Calculated properties

Q: What does r2SCAN with HSE06's shift give for amorphous Si92Y8 oxide (remark: a learned potential made the glass)?
A: The calculated Tauc gap is 6.979 eV and the refractive index at 633 nm is 1.511.

Task: estimate the r2SCAN with HSE06's shift result for amorphous Hf₁₈.₅Sc₁₁.₆La₆.₂O₆₃.₇ (remark: a learned potential made the glass).
Answer: calculated Tauc gap 5.398 eV and refractive index at 633 nm 2.085

Q: What does r2SCAN with HSE06's shift give for amorphous Si₂₉.₂Ca₃.₁B₂.₄O₆₅.₂ (remark: a learned potential made the glass)?
A: The calculated Tauc gap is 7.381 eV and the refractive index at 633 nm is 1.484.

Q: What does r2SCAN with HSE06's shift give for amorphous Hf–Zr–O–N (34.7 at.% Hf, 3.4 at.% Zr, 32.8 at.% O and 29.1 at.% N) (remark: a learned potential made the glass)?
A: The calculated Tauc gap is 3.377 eV and the refractive index at 633 nm is 2.460.

Q: What does r2SCAN with HSE06's shift give for amorphous SnGeTe (atomic ratio Sn:Ge:Te = 5:36:59) (remark: a learned potential made the glass; this method failed a lab check: Tauc gap, between like materials)?
A: The calculated Tauc gap is 0.331 eV.

Q: What does r2SCAN with HSE06's shift give for amorphous Hf₁₈.₄Ti₁₁.₂La₄.₄O₆₅.₉ (remark: a learned potential made the glass)?
A: The calculated Tauc gap is 4.414 eV and the refractive index at 633 nm is 2.177.

Q: What does r2SCAN with HSE06's shift give for amorphous Ta₁₈.₇Ge₅.₁Ti₃.₉Hf₂.₄O₆₉.₈ (remark: a learned potential made the glass)?
A: The calculated Tauc gap is 4.522 eV and the refractive index at 633 nm is 2.039.

Q: What does r2SCAN with HSE06's shift give for amorphous Ti₁₈.₅Al₉.₁La₈.₇O₆₃.₇ (remark: a learned potential made the glass)?
A: The calculated Tauc gap is 4.406 eV and the refractive index at 633 nm is 2.106.

Q: What does r2SCAN with HSE06's shift give for amorphous Ti₆.₂Nb₃.₆Te₂₂.₉O₆₇.₃ (remark: a learned potential made the glass)?
A: The calculated Tauc gap is 3.481 eV and the refractive index at 633 nm is 2.243.

Task: estimate the r2SCAN with HSE06's shift result for amorphous Ti88Nb12 oxide (remark: a learned potential made the glass).
Answer: calculated Tauc gap 4.008 eV and refractive index at 633 nm 2.425

Q: What does r2SCAN with HSE06's shift give for amorphous Sn79Si21 oxide (remark: a learned potential made the glass)?
A: The calculated Tauc gap is 2.664 eV and the refractive index at 633 nm is 1.955.

Task: estimate the r2SCAN with HSE06's shift result for amorphous Ta₁₃.₈Ti₆.₂W₄.₇Zr₄.₇O₇₀.₅ (remark: a learned potential made the glass).
Answer: calculated Tauc gap 4.138 eV and refractive index at 633 nm 2.165

Task: estimate the r2SCAN with HSE06's shift result for amorphous GeTeS (atomic ratio Ge:Te:S = 35:30:35) (remark: a learned potential made the glass; this method failed a lab check: Tauc gap, between like materials).
Answer: calculated Tauc gap 0.764 eV

Task: estimate the r2SCAN with HSE06's shift result for amorphous Hf₂₇Si₃.₃Zr₃O₆₆.₇ (remark: a learned potential made the glass).
Answer: calculated Tauc gap 5.453 eV and refractive index at 633 nm 2.062

Task: estimate the r2SCAN with HSE06's shift result for amorphous Bi25Ga15Te60 oxide (remark: a learned potential made the glass).
Answer: calculated Tauc gap 3.696 eV and refractive index at 633 nm 2.168

Q: What does r2SCAN with HSE06's shift give for amorphous SnGeAsTe (atomic ratio Sn:Ge:As:Te = 5:26:19:50) (remark: a learned potential made the glass; this method failed a lab check: Tauc gap, between like materials)?
A: The calculated Tauc gap is 0.492 eV.

Task: estimate the r2SCAN with HSE06's shift result for amorphous Si–B–O–N (34.7 at.% Si, 5.2 at.% B, 25.8 at.% O and 34.3 at.% N) (remark: a learned potential made the glass).
Answer: calculated Tauc gap 5.055 eV and refractive index at 633 nm 1.792

Task: estimate the r2SCAN with HSE06's shift result for amorphous Al₁₁.₃Ti₁₁Hf₁₀.₂Sr₄O₆₃.₄ (remark: a learned potential made the glass).
Answer: calculated Tauc gap 4.405 eV and refractive index at 633 nm 2.016

Task: estimate the r2SCAN with HSE06's shift result for non-crystalline Zr-Al-Ti-O (cation ratio Zr:Al:Ti = 77:12:11) (remark: a learned potential made the glass).
Answer: calculated Tauc gap 4.651 eV and refractive index at 633 nm 2.157

Q: What does r2SCAN with HSE06's shift give for amorphous Hf₁₆.₇Ta₈.₅Al₄.₉Zr₂.₆O₆₇.₃ (remark: a learned potential made the glass)?
A: The calculated Tauc gap is 4.965 eV and the refractive index at 633 nm is 2.056.

Q: What does r2SCAN with HSE06's shift give for amorphous AsTeS (atomic ratio As:Te:S = 44:37:19) (remark: a learned potential made the glass; this method failed a lab check: Tauc gap, between like materials)?
A: The calculated Tauc gap is 0.920 eV.

Q: What does r2SCAN with HSE06's shift give for amorphous Al76Ca13Si11 oxide (remark: a learned potential made the glass)?
A: The calculated Tauc gap is 5.692 eV and the refractive index at 633 nm is 1.657.

Q: What does r2SCAN with HSE06's shift give for amorphous Si88B12 oxynitride with 79% N (remark: a learned potential made the glass)?
A: The calculated Tauc gap is 4.674 eV and the refractive index at 633 nm is 1.956.

Task: estimate the r2SCAN with HSE06's shift result for amorphous Al₃₀.₉Mg₁₁.₄O₅₇.₇ (remark: a learned potential made the glass).
Answer: calculated Tauc gap 5.139 eV and refractive index at 633 nm 1.652